amorphous HfO2 on amorphous InGa3Zn2O8, In atom (bonded to 5 O at 2.05 to 2.26 Å; 2.3 Å from the defect's centre; 1.3 Å into the amorphous InGa3Zn2O8 from the interface) at an O vacancy with added 2 F (charge 0; 0.3 Å into the amorphous HfO2 from the interface) in a stack; HSE06 (remark: one small model of the interface); indium partial atomic charge (IAO scheme, ground state) 1.24 e
amorphous HfO2 on amorphous In2O3, In atom (bonded to 4 O at 2.06 to 2.17 Å; 2.6 Å from the defect's centre; 3.0 Å into the amorphous In2O3 from the interface) at an O vacancy with 2 N in place of 2 O beside it (charge +2; 0.6 Å into the amorphous In2O3 from the interface) in a stack; HSE06 (remark: one small model of the interface; includes a wider rearrangement of the stack); indium partial atomic charge (IAO scheme, ground state) 1.21 e